BiSb3Se3Te3 in Cm | PET-OMat-S (machine-learned potential) (remark: without LO-TO splitting) | maximum zone-center phonon frequency (no LO-TO splitting) 183 cm⁻¹
Al3As4Ga2P in I-4m2 | PET-MAD-S 1.6 (machine-learned potential) (remark: without LO-TO splitting) | maximum zone-center phonon frequency (no LO-TO splitting) 432 cm⁻¹
AsIn4P2Sb in Cm | PET-OMat-S (machine-learned potential) (remark: without LO-TO splitting) | maximum zone-center phonon frequency (no LO-TO splitting) 288 cm⁻¹
Cd5S3Te2 in I-4m2 | Stillinger-Weber (force field) (remark: without LO-TO splitting) | maximum zone-center phonon frequency (no LO-TO splitting) 374 cm⁻¹
Cu2KO4Rb in Amm2 | DFT-PBEsol (remark: without LO-TO splitting) | maximum zone-center phonon frequency (no LO-TO splitting) 675 cm⁻¹
Ti2ZnSi in Pmmm | PET-MAD-S 1.6 (machine-learned potential) (remark: without LO-TO splitting) | maximum zone-center phonon frequency (no LO-TO splitting) 333 cm⁻¹
SnTe2Zn in R3m | MACE-MPA-0+D3(BJ) (machine-learned potential) (remark: without LO-TO splitting) | maximum zone-center phonon frequency (no LO-TO splitting) 190 cm⁻¹
Al3AsIn2P4 in Imm2 | DFT-PBEsol (remark: without LO-TO splitting) | maximum zone-center phonon frequency (no LO-TO splitting) 434 cm⁻¹
AlGaInSb3 in P3m1 | PET-OMAD-S+D3(BJ) (machine-learned potential) (remark: without LO-TO splitting) | maximum zone-center phonon frequency (no LO-TO splitting) 321 cm⁻¹
N4NbTiZr2 in C2/m | PET-MAD-S 1.6 (machine-learned potential) (remark: without LO-TO splitting) | maximum zone-center phonon frequency (no LO-TO splitting) 515 cm⁻¹
CoAuAgGa in P4mm | DFT-PBEsol (remark: without LO-TO splitting) | maximum zone-center phonon frequency (no LO-TO splitting) 229 cm⁻¹
IrK4O4 in I4/m | MACE-MPA-0+D3(BJ) (machine-learned potential) (remark: without LO-TO splitting) | maximum zone-center phonon frequency (no LO-TO splitting) 645 cm⁻¹
O4RuW in P-421m | DFT-PBEsol (remark: without LO-TO splitting) | maximum zone-center phonon frequency (no LO-TO splitting) 839 cm⁻¹
ZrTiGe2Si2 in F222 | DFT-PBE (remark: without LO-TO splitting) | maximum zone-center phonon frequency (no LO-TO splitting) 371 cm⁻¹
GeBiSbTe4 in R3m | DFT (LDA) (remark: without LO-TO splitting) | maximum zone-center phonon frequency (no LO-TO splitting) 176 cm⁻¹
ClNOs2P2 in Pc | DFT (LDA) (remark: without LO-TO splitting) | maximum zone-center phonon frequency (no LO-TO splitting) 572 cm⁻¹
InGaSbBi in R3m | PET-MAD-S 1.6 (machine-learned potential) (remark: without LO-TO splitting) | maximum zone-center phonon frequency (no LO-TO splitting) 187 cm⁻¹
Cd5SSe4 in Imm2 | Stillinger-Weber (force field) (remark: without LO-TO splitting) | maximum zone-center phonon frequency (no LO-TO splitting) 355 cm⁻¹
Br2ITl3 in P-6m2 | PET-MAD-S 1.6 (machine-learned potential) (remark: without LO-TO splitting) | maximum zone-center phonon frequency (no LO-TO splitting) 105 cm⁻¹
In3Ga2P3As2 in R3m | MACE-MPA-0 (machine-learned potential) (remark: without LO-TO splitting) | maximum zone-center phonon frequency (no LO-TO splitting) 335 cm⁻¹
SSe5Zn6 in Cm | PET-OMAD-S (machine-learned potential) (remark: without LO-TO splitting) | maximum zone-center phonon frequency (no LO-TO splitting) 295 cm⁻¹
In2PSb in P3m1 | DFT (LDA) (remark: without LO-TO splitting) | maximum zone-center phonon frequency (no LO-TO splitting) 300 cm⁻¹
Mo3W in C2/m | EAM (force field) (remark: without LO-TO splitting) | maximum zone-center phonon frequency (no LO-TO splitting) 280 cm⁻¹
Bi3S3SbTe3 in Cm | DFT-PBEsol (remark: without LO-TO splitting) | maximum zone-center phonon frequency (no LO-TO splitting) 228 cm⁻¹